At the DFT (r2SCAN) level, Gd2BaO4 (#227) shows an electron DOS effective mass of 0.48 m₀, an effective DOS N_c (T = 300 K) of 8.2e+18 cm⁻³, an energy separation to the next conduction band of the same spin of 0.47 eV, a m_h* of 1.4 m₀, a m_dh* of 1.5 m₀ and an effective DOS N_v (T = 300 K) of 4.6e+19 cm⁻³. According to DFT (r2SCAN), GaAuCu (#40) has a spectral width of the indefinite-permittivity range of 0.00 eV and a mean ε2 over 800–2500 nm (interband only, no Drude term) of 36. According to DFT (r2SCAN), Ca3Cd2Tl (Cmmm) has a Bader partial charge averaged over Ca sites of 1.32 e, a Bader partial charge averaged over Cd sites of -1.24 e and a Bader partial charge averaged over Tl sites of -1.48 e. According to DFT (r2SCAN), Ba2MoO3F4 (Cc) has an electron occupation of the 2p subshell per fluorine atom of 5.8 and a fluorine 2p band centre (filled states only, valence band top at zero) of -1.42 eV. According to hybrid DFT (HSE06), Hf2ZrNi2Pd2As4 (Pm) has a theoretical E_g (with SOC) of 0.00 eV. At the r²SCAN with spin–orbit coupling level, CdCaSrP2 (#36) shows a valence-band spin splitting of 8 meV, a coefficient α of the SOC-induced valence-band spin splitting of 0.36 eV Å and a CB spin splitting of 0.00 meV. At the DFT (r2SCAN) level, La2CoSn4 (Amm2) shows a Bader partial charge averaged over La sites of 1.44 e, a Bader partial charge averaged over Co sites of -0.45 e and a Bader partial charge averaged over Sn sites of -0.61 e. At the r²SCAN+U+rVV10 level, Fe2Cs3Cl9 (#164) shows a bulk/shear modulus ratio of 1.66, a speed of longitudinal sound waves of 3.29 km/s, a shear-wave speed c_s of 1.90 km/s, an average speed of sound of 2.11 km/s, a θ_D of 208 K and a minimum lattice thermal conductivity of 0.43 W/m·K.